Calculated properties

the gas-phase dissociation AlHMeCl⁺ → AlHCl + CH3⁺ was studied in ωB97M-V//ωB97X-D3(BJ) (remark: not checked against measurements), where its E_diss at 0 K equals 3.50 eV.

Within ωB97M-V//ωB97X-D3(BJ), the gas-phase dissociation SnMe(NH2)3⁻ → SnMe(NH2)2 + NH2⁻ (remark: not checked against measurements; the ion is at best metastable) is found to have an E_diss at 0 K of 2.32 eV.

the gas-phase dissociation GaMe(vinyl)⁺ → GaMe + C2H3⁺ was studied in ωB97M-V//ωB97X-D3(BJ) (remark: not checked against measurements), where its E_diss at 0 K equals 4.22 eV.

the gas-phase dissociation CH2FCH=CH2⁺ → CHFCHCH2⁺ + H (parent molecule: 3-fluoropropene) was studied in ωB97M-V//ωB97X-D3(BJ) (remark: not checked against measurements), where its E_diss at 0 K equals 1.53 eV.

the gas-phase dissociation SiFI3⁻ → SiFI2 + I⁻ was studied in ωB97M-V//ωB97X-D3(BJ) (remark: not checked against measurements), where its E_diss at 0 K equals 1.66 eV.

Within ωB97M-V//ωB97X-D3(BJ), MnI(CO)2⁺ → MnI(CO)⁺ + CO (gas phase) (remark: not checked against measurements) is found to have an E_diss at 0 K of 0.78 eV.

Within ωB97M-V//ωB97X-D3(BJ), the gas-phase fragmentation of ZrF2Cl⁺ to Cl⁺ and neutral ZrF2 (remark: not checked against measurements; a ground state's spin is unsure) is found to have an E_diss at 0 K of 10.48 eV.

Within ωB97M-V//ωB97X-D3(BJ), the Mo(PH3) + CO⁺ product channel in the gas-phase dissociation of Mo(CO)(PH3)⁺ (remark: not checked against measurements; a species has a lower, rearranged form) is found to have an E_diss at 0 K of 9.78 eV.

Within ωB97M-V//ωB97X-D3(BJ), the gas-phase dissociation CoHCl2⁺ (rearranged) → CoHCl⁺ (rearranged) + Cl (remark: not checked against measurements; unsure, as CCSD(T) disagrees) is found to have an E_diss at 0 K of 3.03 eV.

the gas-phase fragmentation of WCl2(OH)⁺ to Cl⁺ and neutral WCl(OH) was studied in ωB97M-V//ωB97X-D3(BJ) (remark: not checked against measurements; a ground state's spin is unsure), where its E_diss at 0 K equals 9.41 eV.

Within ωB97M-V//ωB97X-D3(BJ), the gas-phase dissociation SnCl3(NEtMe)⁻ → SnCl2(NEtMe) + Cl⁻ (remark: not checked against measurements) is found to have an E_diss at 0 K of 1.66 eV.

the gas-phase dissociation MoOCl(OEt)⁻ → MoCl(OEt)⁻ + O was studied in ωB97M-V//ωB97X-D3(BJ) (remark: not checked against measurements), where its E_diss at 0 K equals 6.80 eV.

the gas-phase dissociation BMe2(OCH2CF3)⁺ → BMe2⁺ + OCH2CF3 was studied in ωB97M-V//ωB97X-D3(BJ) (remark: not checked against measurements), where its E_diss at 0 K equals 1.88 eV.

the gas-phase dissociation WF6(NMe3)⁺ (in loosely held pieces) → WF5(NMe3)⁺ + F was studied in ωB97M-V//ωB97X-D3(BJ) (remark: not checked against measurements), where its E_diss at 0 K equals 3.61 eV.

Within ωB97M-V//ωB97X-D3(BJ), the gas-phase dissociation Mo(PMe3)⁺ → Mo + PMe3⁺ (remark: not checked against measurements) is found to have an E_diss at 0 K of 3.32 eV.

the gas-phase dissociation ScMe3⁻ → ScMe2⁻ + CH3 was studied in ωB97M-V//ωB97X-D3(BJ) (remark: not checked against measurements), where its E_diss at 0 K equals 2.73 eV.

Within ωB97M-V//ωB97X-D3(BJ), the dissociation of gaseous MgI(OH)⁻ into MgI⁻ and OH (remark: not checked against measurements) is found to have an E_diss at 0 K of 3.54 eV.

Within ωB97M-V//ωB97X-D3(BJ), the gas-phase dissociation TaCl(OEt)⁻ → TaCl + OEt⁻ (remark: not checked against measurements; a ground state's spin is unsure) is found to have an E_diss at 0 K of 4.64 eV.

the dissociation of gas-phase IrHF⁺ into IrF⁺ and H was studied in ωB97M-V//ωB97X-D3(BJ) (remark: not checked against measurements), where its E_diss at 0 K equals 2.80 eV.

anion dissociation (NbF5(NH3)⁻ → NbF4(NH3) + F⁻, gas phase) was studied in ωB97M-V//ωB97X-D3(BJ) (remark: not checked against measurements), where its E_diss at 0 K equals 3.44 eV.

Within ωB97M-V//ωB97X-D3(BJ), the gas-phase dissociation RhCp(CO)(SMe2)⁺ → RhCp(SMe2) + CO⁺ (remark: not checked against measurements; a ground state's spin is unsure) is found to have an E_diss at 0 K of 10.05 eV.

Within ωB97M-V//ωB97X-D3(BJ), the gas-phase dissociation AgCl(CNMe)⁻ → Ag(CNMe)⁻ (as loosely held pieces) + Cl (CNMe: methyl isocyanide) (remark: not checked against measurements) is found to have an E_diss at 0 K of 3.90 eV.

the gas-phase dissociation PdCp(OH)⁺ → Pd(OH) + Cp⁺ was studied in ωB97M-V//ωB97X-D3(BJ) (remark: not checked against measurements), where its E_diss at 0 K equals 2.92 eV.

the gas-phase dissociation Rh(CO)(CNMe)⁻ → Rh(CO) + CNMe⁻ (as loosely held pieces) (CNMe: methyl isocyanide) was studied in ωB97M-V//ωB97X-D3(BJ) (remark: not checked against measurements; unsure, as CCSD(T) disagrees), where its E_diss at 0 K equals 2.91 eV.

the gas-phase dissociation SnMe2(NH2)⁻ → SnMe2 + NH2⁻ was studied in ωB97M-V//ωB97X-D3(BJ) (remark: not checked against measurements), where its E_diss at 0 K equals 3.06 eV.

Within ωB97M-V//ωB97X-D3(BJ), the gas-phase dissociation CH2tBu⁻ → Me2C=CH2 + CH3⁻ (parent molecule: neopentyl radical) (remark: not checked against measurements) is found to have an E_diss at 0 K of 0.90 eV.

the gas-phase dissociation InCl3(py)⁻ → InCl3⁻ + pyridine (py: pyridine) was studied in ωB97M-V//ωB97X-D3(BJ) (remark: not checked against measurements), where its E_diss at 0 K equals 0.33 eV.

Within ωB97M-V//ωB97X-D3(BJ), the gas-phase dissociation Hf(CH2tBu)Cl3⁻ → Hf(CH2tBu)Cl2⁻ + Cl (remark: not checked against measurements) is found to have an E_diss at 0 K of 5.16 eV.

the gas-phase dissociation Si(O)Me⁻ → SiO⁻ + CH3 was studied in ωB97M-V//ωB97X-D3(BJ) (remark: not checked against measurements), where its E_diss at 0 K equals 2.78 eV.

the gas-phase dissociation CoO(OH)2⁺ (rearranged) → CoO(OH) + OH⁺ was studied in ωB97M-V//ωB97X-D3(BJ) (remark: not checked against measurements; the double hybrid and the other functionals disagree; unsure, as CCSD(T) disagrees; spin-contaminated), where its E_diss at 0 K equals 5.62 eV.

Within ωB97M-V//ωB97X-D3(BJ), the gas-phase dissociation i-C3F7OCH3⁺ → (CF3)2CFOCH2 + H⁺ (parent molecule: heptafluoroisopropyl methyl ether) (remark: not checked against measurements) is found to have an E_diss at 0 K of 6.83 eV.

Within ωB97M-V//ωB97X-D3(BJ), the gas-phase dissociation GeH3Me⁺ (in loosely held pieces) → GeH3 + CH3⁺ (remark: not checked against measurements) is found to have an E_diss at 0 K of 3.42 eV.